Computed values

Calculations on a (100) film of ZrCoPt2 (about 8 Å thick ({110} on the underlying tetragonal axes), with Ir for the outermost Co) with LDA yield a net spin moment of 0.12 Bohr magnetons per atom.
Calculations on Ga at the Mn position (Ga_{Mn}) in MnCa₂Se₃ (No. 63) (1 in every 6 substituted) with AK13 (remark: doubtful: the moment doesn't fit the electron count, so bands are partly filled on this k-mesh) yield a cell spin magnetic moment of 25.36 μB and a maximum local spin moment of 4.377 μB.
With GGA-PBEsol, we obtain for CdK₂Cs₂P₂ (No. 166) a calculated energy band gap of 0.76 eV.
With PET-MAD-S 1.6 (machine-learned potential), we obtain for Sn₃Sc₈GeN₂ (No. 38) a transverse acoustic velocity vT in polycrystalline form of 3.224 km s⁻¹ and a Debye temperature derived from elastic moduli of 393.4 K.
Calculations on Sb at the vanadium position (Sb_{V}) in MnMoWV (No. 216) (1 in every 8 substituted) with mBEEF (remark: doubtful: the moment doesn't fit the electron count, so bands are partly filled on this k-mesh) yield a cell spin magnetic moment of 6.864 μB and a maximum local spin moment of 2.912 μB.
Calculations on Cu₅Pd₂Rh (100) (No. 139) (7.6-Å-thick slab) with HSE yield an electron work function of 4.74 eV.
With LDA, we obtain for Cl at the Se position (Cl_{Se}) in SnAlAgSe₄ (No. 82) (1 in every 20 substituted) a cell spin magnetic moment of 0.982 μB and a maximum local spin moment of 0.346 μB.
Calculations on a neutral Pt vacancy in Ti2Pt3Pd3 (P63/mmc) (48-atom cell) with BEEF-vdW yield a DOS near EF (about ±0.4 eV) of 0.443 states/eV per atom.
Calculations on Ga at the Si position (Ga_{Si}) in Heusler Co₂MnSi (1 in every 8 substituted) with LDA (remark: doubtful: the smearing may have much effect on the result) yield a cell spin magnetic moment of 38.62 μB.
Calculations on the (10-10) surface of CeAgPb (P63mc) (8.4 Å film) with GGA-PBEsol yield a net spin moment of 0.30 Bohr magnetons per atom.
With r²SCAN, we obtain for PtCe (110) (No. 63) (3.6-Å-thick slab) a DOS near EF (about ±0.2 eV) of 1.186 states/eV per atom, a spin polarization ratio near the Fermi energy of 30.51 % and a maximum local spin moment of 1.010 μB.
Calculations on Al₂FeMn (No. 225) with LDA yield a DOS near EF (about ±0.2 eV) of 1.194 states/eV per atom, an average vF of 2.255 10⁵ m/s, a spin polarization ratio near the Fermi energy of -82.76 % and a maximum local spin moment of 1.892 μB.
Calculations on Ca5Mg4Y (P4/mmm) with r²SCAN yield an average volume per atom of 32.7 Å³ per atom.
With HSEsol+SOC, we obtain for CrMoW (11-20) (No. 156) (8.6-Å-thick slab) a calculated energy band gap of 0.00 eV.
With WC, we obtain for Au substituting for Co (next to 9 Co and 3 Rh) in RuRh2Co2 (P3m1) (25% Au) a DOS near EF (about ±0.4 eV) of 1.240 states/eV per atom, a spin polarization ratio near the Fermi energy of -8.99 %, a cell spin magnetic moment of 4.925 μB and a maximum local spin moment of 1.720 μB.
Calculations on K2Na2SeTe (P4mm) with HSE yield a calculated energy band gap of 2.81 eV.